Cu on Rh(100), at 400 K and 0.5 ML/s by VASP (PBE) → terrace migration barrier 0.561 eV, step-edge descent barrier 0.402 eV, common logarithm of the number of islands per square centimeter 12.53, uncovered seed fraction at 1 ML 7.63 %, proportion of atoms entering the seed by place exchange 0.0 %
Au/Pd(100) system at a strain of +2%, a growth temperature of 375 K and a deposition flux of 2 monolayers/s by VASP (PBE) → terrace migration barrier 0.644 eV, step-edge descent barrier 0.518 eV, common logarithm of the number of islands per square centimeter 12.93, uncovered seed fraction at 1 ML 5.51 %, proportion of atoms entering the seed by place exchange 0.4 %
Ag on Ag(100) at +2% strain, at 410 K and 100 ML/s by DFT (PBE) → terrace migration barrier 0.469 eV, step-edge descent barrier 0.453 eV
Pd grown at 358 K and 0.001 ML/s on Pd(100) under a strain of −2% by DFT (PBE) → terrace migration barrier 0.703 eV